compound  system  functional  remark  result
N₂O* → NO* + N* on Ir(111)  -  RPBE//rev-vdW-DF2  not checked against measurements  reaction energy with each species adsorbed separately -1.17 eV
reaction between adsorbed Sc(CH₃CH(CH₂)CH₃)I2 and adsorbed atomic hydrogen giving adsorbed ScI₂ and CH₃CH(CH₃)CH₃ on the (111) surface of Al₃Sc terminated by aluminum and scandium  -  optB88-vdW//rev-vdW-DF2  this method puts whole depositions too far uphill  reaction energy with each species adsorbed separately 0.11 eV
Mo(110) with 0.9 Cl per nm² on its terrace  etch step *MoCl2 + *Cl → MoCl3(g) (the Mo is an adatom, and takes Cl from the terrace), 1.12 nm² cell  RPBE//r²SCAN+rVV10  not checked against measurements; other bonds change too; the open-shell product is less sure  E_rxn to the isolated products 3.95 eV; product desorption energy 3.59 eV; product desorption energy, starting from its lowest-energy adsorption mode found 3.36 eV
H-covered AlN(0001) surface  reaction Al(CH3)3(g) + H* → Al(CH3)2* + CH4(g) (exchange with a surface group; the molecule's C atom bonds to the surface group's H atom, and the rest of the molecule stays on the surface) at a surface Al atom, H-covered to 0.75 monolayer, 1.00 nm² periodic surface cell  ωB97M-V//r²SCAN+rVV10  not checked against measurements; other bonds change too  overall reaction energy, from separated reactants to separated products -1.81 eV; pre-desorption reaction energy, from separated reactants to adsorbed products -1.96 eV; desorption energy of the gaseous product 0.14 eV
clean AlN(112̄0) surface  reaction Ge (adatom) + Al (top layer) → Ge (top layer) + Al (adatom) (an adatom's exchange into the top layer), 1.07 nm² surface cell  r²SCAN+rVV10  not checked against measurements  reaction energy (negative = exothermic) 1.18 eV
TaI₅* + AlCl₃* → AlCl₃I* + TaI₄* on Al₃Ta(110) (Al termination)  -  optB88-vdW//rev-vdW-DF2  this method puts whole depositions too far uphill  reaction energy with each species adsorbed separately -0.45 eV
Si(111) terminated with one H per outermost Si atom  etch step (*Si)2SiBr2 + Br(g) → (*Si)SiBr3 + *Si• (Br• breaking the Si-Si back bond; once the site has reacted with 1 HBr), 1.15 nm² surface cell  RPBE//r²SCAN+rVV10  not checked against measurements; the path was followed in a higher electronic state; without the halogen atom's spin-orbit coupling  reaction energy ΔEr from the isolated reactants to the product -0.74 eV
a-Ta₂O₅ slab with 4.7 surface OH per nm²  reaction Hf(MeCp)2Me2 → Hf(MeCp)2Me* + Me* (Hf(MeCp)2Me2 = dimethylbis(methylcyclopentadienyl)hafnium), 1.27 nm² supercell  rev-vdW-DF2//r²SCAN+rVV10  not checked against measurements; one patch of a glass that a learned potential made; the slab has a lower form  energy of the adsorbed products relative to the separated reactants -1.50 eV
loss of hydrogen to the surface, cyclo[C(CH₂CH₃)(SiH₃)CHCHCHCH]* → cyclo[C(CH₂CH₃)(SiH₂)CHCHCHCH]* + H*, on Ru/Si-terminated CsCl-type RuSi(110)  -  r²SCAN+rVV10//rev-vdW-DF2  not checked against measurements  reaction energy with each species adsorbed separately -0.03 eV
pristine (100) surface of TiN  reaction aniline → NHPh* + H* (by N-H scission, with the H going to the surface's N), 1.16 nm² supercell  rev-vdW-DF2//r²SCAN+rVV10  not checked against measurements  energy of the adsorbed products relative to the separated reactants -0.42 eV
adsorbate-free amorphous Al₂O₃  ligand transfer O* + NbF5 → O-NbF4* + F*, which hands F to a top Al atom (originally bonded to 3 O), 1.11 nm² surface cell  RPBE//r²SCAN+rVV10  not checked against measurements; one patch of a glass that a learned potential made  reaction energy ΔEr from the isolated reactants to the product -1.32 eV; lowest reaction energy found among the sites, separated reactants to product -1.95 eV
reaction Ru(cyclo[CH2CHCHCHCHCH])(PhEt)* → Ru(PhEt)* + cyclo[CH2CHCHCHCHCH]* on Ru(0001)  PhEt: ethylbenzene  RPBE//rev-vdW-DF2  this method puts whole depositions too far uphill  reaction energy with each species adsorbed separately -1.64 eV
a-SiO₂ slab with 4.1 surface OH per nm²  reaction O-H* + HfCp(NMe2)3 → O-Hf(C5H5)(NMe2)2* + HNMe2 (HfCp(NMe2)3 = (cyclopentadienyl)tris(dimethylamido)hafnium) at a full inhibitor layer of (dimethylamino)trimethylsilane (bound by SiMe3(NMe2) + H* → SiC3H9* + C2H7N; 2.8 per nm²), 1.45 nm² supercell  optB88-vdW//r²SCAN+rVV10  not checked against measurements; one patch of a glass that a learned potential made; the slab has a lower form  energy of the separated products relative to the separated reactants 0.47 eV
reaction Mo(OH)* → Mo* + OH* on Mo/Si-terminated tetragonal MoSi2(110)  -  rev-vdW-DF2  this method puts whole depositions too far uphill  reaction energy with each species adsorbed separately 0.62 eV
Re(0001) at a terrace loading of 3.8 Cl/nm²  etch step *ReCl + *Cl → ReCl2(g) (the Re is an adatom, and takes Cl from the terrace), 1.05 nm² surface cell  r²SCAN+rVV10  not checked against measurements; the open-shell product is less sure  E_rxn to the isolated products 5.89 eV; product desorption energy 5.83 eV; product desorption energy, starting from its lowest-energy adsorption mode found 5.91 eV
elementary step *H₂O + *O → 2 *OH over Ni(111)  -  optB88-vdW//rev-vdW-DF2  not checked against measurements  reaction energy with each species adsorbed separately -0.26 eV
elementary step CHCHC* → C₂H₂* + C* on the Si-terminated (111) surface of C54-TiSi₂  -  r²SCAN+rVV10//rev-vdW-DF2  not checked against measurements; the surface itself rearranges  reaction energy with each species adsorbed separately -0.03 eV
CH₃CH(CH₃)O_ad → CH₃CHCH₃_ad + O_ad on Al-terminated γ-TiAl (110)  -  optB88-vdW//rev-vdW-DF2  not checked against measurements  reaction energy with each species adsorbed separately -0.95 eV
the reaction SiH2Cl2* → SiH2Cl* + Cl* on Si-terminated CoSi2(111) precovered with 6.3 CH2CHCH2 per nm²  1.12 nm² cell  optB88-vdW//rev-vdW-DF2  not checked against measurements; the surface itself rearranges; the layer rearranges into a higher form than its reference, and a lower one may exist; the search may have missed a lower arrangement of the layer  reaction energy with each species adsorbed separately 0.57 eV
reaction HCl* + O* → OH* + Cl* on Si-terminated MnP-type RhSi(011) (axes b < a < c)  -  rev-vdW-DF2  not checked against measurements  reaction energy with each species adsorbed separately -2.39 eV
TaNBr_ad → TaBr_ad + N_ad on TaN(101̄1) (ε phase, N termination)  -  optB88-vdW//rev-vdW-DF2  this method puts whole depositions too far uphill  reaction energy with each species adsorbed separately 0.90 eV
*CH₃NH₂ → *CH₂NH₂ + *H on the Al/Ir-terminated IrAl(110) facet  -  optB88-vdW//rev-vdW-DF2  not checked against measurements  reaction energy with each species adsorbed separately -0.14 eV
reaction Rh(Me-amd)* + O* → Rh(CH3NC(CH3)NCH2)* + OH* on Rh(111)  Me-amd: N,N'-dimethylacetamidinate  RPBE//rev-vdW-DF2  this method puts whole depositions too far uphill  reaction energy with each species adsorbed separately 0.25 eV
organosilicate glass (SiCOH) with one methyl group to three Si (modelled as Si30C10O55H30)  reaction Si-O + H2O → Si-OH + H-O of one molecule with one Si-O bond, at one 1.62 Å bond picked for a low transition state, with the attacked Si bonded to 4 O, and the leaving O to 2 Si at an angle of 122° to the bond  r²SCAN on r²SCAN+rVV10 geometries  the same calculation in r2SCAN+rVV10 missed its lab check on reaction energies; the glass is a bond-switching model  energy change on reaction, starting from the free gas and the gas-free glass (negative when favoured) -0.15 eV
Cu2O(100) with 5.6 bridging OH per nm² (a model of copper's native oxide)  reaction TiCl4 → TiCl3* + Cl* (with one of the surface's OH pulled off it and onto the Ti, so that the unit has no bond to the surface), 1.43 nm² cell  optB88-vdW//r²SCAN+rVV10  not checked against measurements; a product has no bond to the surface, and might desorb  energy of the adsorbed products relative to the separated reactants -1.58 eV
reaction Si(CH3)3(N(C(CH3)(NCH(CH3)2))(CH(CH3)2))* → Si(CH3)2(N(C(CH3)(NCH(CH3)2))(CH(CH3)2))* + CH3* on Cu(111)  -  rev-vdW-DF2  not checked against measurements  reaction energy with each species adsorbed separately 0.24 eV
SiClN(CH₃)₂_ads → SiN(CH₃)₂_ads + Cl_ads on silicon-terminated tetragonal WSi₂(112)  -  optB88-vdW//rev-vdW-DF2  not checked against measurements  reaction energy with each species adsorbed separately -0.14 eV
a-SiC:H with 42 at.% H (modeled as Si₄₀C₄₄H₆₀)  reaction Si-Si + HCl → Si-Cl + H-Si of one molecule with one Si-Si bond, at a single typical bond 2.4 Å long, where the attacked atom has 1 Si–H, 1 Si–C and 2 Si–Si bonds and the leaving atom has 3 Si–C and 1 Si–Si, its back-bonds at 89°, 111° and 119° to the reacting bond  rev-vdW-DF2 on r²SCAN+rVV10 geometries  the same calculation in r2SCAN+rVV10 missed its lab check on reaction energies; the glass is a bond-switching model  energy change on reaction, starting from the free gas and the gas-free glass (negative when favoured) 0.70 eV
a-HfO₂ slab with 6.7 surface OH per nm²  reaction [C6H6N]* + Ru(tmm)(CO)3 → [C6H6N]Ru(tmm)(CO)2* + CO (Ru(tmm)(CO)3 = tricarbonyl(trimethylenemethane)ruthenium) at a full inhibitor layer of aniline (bound by aniline + OH* → C6H6N* + H2O; 4.2 per nm²), less one molecule per cell,, 1.19 nm² supercell  r²SCAN+rVV10  not checked against measurements; one patch of a glass that a learned potential made  energy of the adsorbed products relative to the separated reactants 1.25 eV; energy of the separated products relative to the separated reactants 1.38 eV
Al(CH₃)₂ClF* + RuF₄* → Ru(CH₃)F₄* + Al(CH₃)ClF* on RuAl(100) (Al termination)  -  RPBE//rev-vdW-DF2  this method puts whole depositions too far uphill  reaction energy with each species adsorbed separately 0.31 eV
reaction SiCl* → Cl* + Si* on Si-terminated TiSi(210) (axes b < c < a)  -  optB88-vdW//rev-vdW-DF2  not checked against measurements  reaction energy with each species adsorbed separately -0.25 eV
organosilicate glass (SiCOH) with two methyl groups to three Si (modelled as Si27C18O45H54)  reaction Si-CH3 + HBr → Si-Br + CH4 of one molecule with one Si-CH3 bond, lowest found in a search over such bonds  PBE0-D3(BJ) on r²SCAN+rVV10 geometries  the same calculation in r2SCAN+rVV10 missed its lab check on reaction energies; the glass is a bond-switching model  ΔE_rxn (vs. free molecule + empty glass, by-product removed to the gas phase, negative = favourable) -1.09 eV